gaseous Ir(NH3), name: ammineiridium by ωB97X-D3(BJ) -> zero-point energy 1.055 eV, lowest harmonic wavenumber 532 cm-1, highest harmonic wavenumber 3552 cm-1
gaseous tBuCOOH, name: pivalic acid by ωB97X-D3(BJ) -> zero-point energy 4.019 eV
gaseous AsEt3, name: triethylarsine by ωB97X-D3(BJ) -> zero-point energy 5.409 eV
gaseous CHI, name: iodomethylene by ωB97X-D3(BJ) (remark: a ground state's spin is unsure) -> zero-point energy 0.284 eV
gaseous SiH2(NCMe)⁺, doublet, cation of: (acetonitrile)dihydridosilicon by ωB97X-D3(BJ) -> zero-point energy 1.720 eV
gaseous Zn(EtCp)⁺, singlet, cation of: (ethylcyclopentadienyl)zinc by ωB97X-D3(BJ) -> zero-point energy 3.838 eV
gaseous Pt(acac)2⁻, doublet, anion of: bis(acetylacetonato)platinum by ωB97X-D3(BJ) -> zero-point energy 6.115 eV
gaseous SiH3(OSiMe3), name: (trimethylsiloxy)silane by ωB97X-D3(BJ) -> zero-point energy 3.858 eV
gaseous TiO(OH)⁺, singlet, cation of: hydroxooxotitanium by ωB97X-D3(BJ) -> zero-point energy 0.459 eV
gaseous GaEtCl⁻, singlet, anion of: chloro(ethyl)gallium by ωB97X-D3(BJ) -> zero-point energy 1.739 eV
gaseous NHCl2⁻, doublet, in loosely held pieces, anion of: dichloroamine by ωB97X-D3(BJ) -> zero-point energy 0.373 eV
gaseous CF2Br2, name: dibromodifluoromethane by ωB97X-D3(BJ) -> zero-point energy 0.330 eV, lowest harmonic wavenumber 169 cm-1, highest harmonic wavenumber 1179 cm-1
gaseous BiPh2⁻, singlet, anion of: diphenylbismuth by ωB97X-D3(BJ) -> zero-point energy 4.897 eV
gaseous GeH2(NHMe2)⁺, doublet, cation of: (dimethylamine)dihydridogermanium by ωB97X-D3(BJ) -> zero-point energy 3.037 eV
gaseous RuH2, name: ruthenium dihydride by ωB97X-D3(BJ) -> zero-point energy 0.303 eV
gaseous ReO3, name: rhenium trioxide by ωB97X-D3(BJ) -> zero-point energy 0.247 eV
gaseous SnHBr⁻, doublet, anion of: bromohydridotin by ωB97X-D3(BJ) -> zero-point energy 0.146 eV
gaseous PbI4, name: lead tetraiodide by ωB97X-D3(BJ) -> zero-point energy 0.064 eV, lowest harmonic wavenumber 39 cm-1, highest harmonic wavenumber 209 cm-1
gaseous (SiF3)2O, name: hexafluorodisiloxane by ωB97X-D3(BJ) -> zero-point energy 0.684 eV
gaseous YCl2(OiPr)⁻, doublet, anion of: dichloro(isopropoxo)yttrium by ωB97X-D3(BJ) -> zero-point energy 2.708 eV
gaseous SbOF2⁻, singlet, anion of: difluorooxoantimony by ωB97X-D3(BJ) -> zero-point energy 0.158 eV
gaseous GeF3(OH), name: trifluoro(hydroxy)germane by ωB97X-D3(BJ) -> zero-point energy 0.573 eV, lowest harmonic wavenumber 105 cm-1, highest harmonic wavenumber 3887 cm-1
gaseous RuOBr3⁺, triplet, cation of: tribromooxoruthenium by ωB97X-D3(BJ) -> zero-point energy 0.174 eV, lowest harmonic wavenumber 80 cm-1, highest harmonic wavenumber 1064 cm-1
gaseous W(NH2)⁺, quintet, cation of: amidotungsten by ωB97X-D3(BJ) -> zero-point energy 0.673 eV
gaseous Ti(C5Me5)(OMe)⁺, doublet, cation of: methoxo(pentamethylcyclopentadienyl)titanium by ωB97X-D3(BJ) -> zero-point energy 7.225 eV
gaseous PtF4, name: platinum tetrafluoride by ωB97X-D3(BJ) -> zero-point energy 0.240 eV, lowest harmonic wavenumber 139 cm-1, highest harmonic wavenumber 752 cm-1
gaseous CuCp(OH), name: (cyclopentadienyl)(hydroxo)copper by ωB97X-D3(BJ) -> zero-point energy 2.614 eV
gaseous Hf(SH)2⁻, doublet, anion of: bis(sulfanyl)hafnium by ωB97X-D3(BJ) -> zero-point energy 0.428 eV, lowest harmonic wavenumber 59 cm-1, highest harmonic wavenumber 2434 cm-1
gaseous SiMe3(acac), name: (acetylacetonato)trimethylsilane by ωB97X-D3(BJ) -> zero-point energy 6.128 eV
gaseous Si(NsBu2)⁻, triplet, anion of: (di-sec-butylamido)silicon by ωB97X-D3(BJ) (remark: a ground state's spin is unsure) -> zero-point energy 6.864 eV
gaseous GaH3(OH2)⁺, doublet, cation of: aquatrihydridogallium by ωB97X-D3(BJ) -> zero-point energy 1.152 eV, lowest harmonic wavenumber 210 cm-1, highest harmonic wavenumber 3858 cm-1
gaseous HfCp2H⁻, triplet, anion of: bis(cyclopentadienyl)hydridohafnium by ωB97X-D3(BJ) (remark: a ground state's spin is unsure; more diffuse functions might bind the anion more) -> zero-point energy 4.664 eV